DFT results

[HSE06 (relaxed in HSE06)] N-doped amorphous In-Zn-O (one N_O, In:Zn = 2:1), on a fourfold-coordinated O site with In (2.09, 2.22, 2.25 Å) and Zn (2.47 Å) neighbors in the pristine host (remark: a learned potential made the glass; not checked against measurements, and a related check on crystals missed; the RPA puts such levels lower in energy; one site in one model; includes a lasting rearrangement of the glass): (-1/+1) thermodynamic transition level below the conduction band edge = -0.03 eV
[HISS] O interstitial in 1:2:1 (In:Ga:Zn) amorphous In-Ga-Zn oxide, at a site where it rests at charge 0 as a peroxide ion, with O bonded to In at 2.14 Å, In at 2.20 Å, and O bonded to Zn at 2.01 Å, Zn at 2.21 Å, In at 2.25 Å (remark: a learned potential made the glass; not checked against measurements, and a related check on crystals missed; a single hole may be bound too weakly; one site in one model): (-1/0) thermodynamic transition level below the conduction band edge = 0.40 eV, (-2/-1) thermodynamic transition level below the conduction band edge = 1.96 eV, (-1/0) thermodynamic transition level above the valence band edge = 3.34 eV, (-2/-1) thermodynamic transition level above the valence band edge = 1.78 eV
[HSE06 (relaxed in HSE06)] F-doped amorphous In-Zn-O (one F_O, In:Zn = 1:1), threefold O site in the pristine host, with Zn at 1.96 Å and In at 2.02 and 2.14 Å (remark: a learned potential made the glass; not checked against measurements; one site in one model): (-1/+1) thermodynamic transition level below the conduction band edge = -0.94 eV
[hybrid DFT (HSE06)] fluorine incorporated in place of oxygen in a low-density amorphous InGaZnO4 network (mass density 4.75 g/cm³), threefold O site in the pristine host, with Ga at 1.82 Å and In at 2.06 and 2.11 Å (remark: a learned potential made the glass; not checked against measurements; one site in one model; the ion has left its site, so it's more like an interstitial near a neutral vacancy): (-1/+1) thermodynamic transition level below the conduction band edge = -0.52 eV
[DD-PBE0] substitutional N at the O site in a-InGaZnO with In:Ga:Zn = 2:2:1, threefold O site in the pristine host, with Ga at 1.89 Å and In at 2.08 and 2.09 Å (remark: a learned potential made the glass; not checked against measurements, and a related check on crystals missed; one site in one model): (-1/+1) thermodynamic transition level below the conduction band edge = 0.99 eV, (-1/+1) thermodynamic transition level above the valence band edge = 2.58 eV
[r2SCAN+rVV10] C on B's site beside an adatom of H in free-standing monolayer h-BN (remark: the same atoms are lower as another defect; the conduction band edge is a weakly bound state; such values missed their lab check): (0/+2) thermodynamic transition level below the conduction band edge = 6.19 eV
[DFT (r2SCAN)] substitutional N at the O site in a-InGaZnO with In:Ga:Zn = 4:2:3, threefold O site in the pristine host, with Zn at 1.90 Å and In at 2.05 and 2.19 Å (remark: a learned potential made the glass; not checked against measurements, and a related check on crystals missed; the RPA puts such levels lower in energy; one site in one model; may include the glass's own relaxation): (-1/+1) thermodynamic transition level below the conduction band edge = 0.33 eV
[HISS] interstitial H in amorphous In-Ga-Zn oxide (In:Ga:Zn = 4:1:1), mean over sites (remark: a learned potential made the glass; not checked against measurements): depth of the (+1/-1) level below the conduction band edge with only the hydride included in charge state -1 = -0.73 eV